ZrIrSi3 in I4mm by PBE -> heat of formation -0.53 eV per atom
MgBe2P2 in P-3m1 by LAK -> heat of formation -0.51 eV per atom
VRuSi in F-43m by rev-vdW-DF2 -> heat of formation -0.21 eV per atom
HfNbB2 in R-3m by r2SCAN -> heat of formation -0.61 eV per atom
CdHgSeTe in R3m by PBEsol -> heat of formation -0.31 eV per atom
IrRhAl2 in P3m1 by PET-OMat-S (machine-learned potential) -> heat of formation -0.35 eV per atom
GaB2N2P in P3m1 by r2SCAN -> heat of formation -0.47 eV per atom
Ir2P in Fm-3m by r2SCAN -> heat of formation -0.47 eV per atom
WSiC2 in P63mc by PBEsol -> heat of formation 0.30 eV per atom
AlB2N2P in I-4m2 by PBEsol -> heat of formation -0.68 eV per atom
LuCuS2 in P3m1 by revPBE -> heat of formation -1.28 eV per atom
ordered Ta0.5Nb0.5P in P4/mmm by PBEsol -> heat of formation -0.59 eV per atom
HfZrCAs in P4/mmm by SevenNet-0 (machine-learned potential) -> heat of formation -0.59 eV per atom
ZrNbC2 in P4/mmm, periodic 1/1 multilayer by MACE-MPA-0 (machine-learned potential) -> heat of formation -0.72 eV per atom
ordered InP0.5Sb0.5 in P-4m2 by LDA -> heat of formation -0.11 eV per atom
TaNbC2 in P4/mmm by PBEsol -> heat of formation -0.66 eV per atom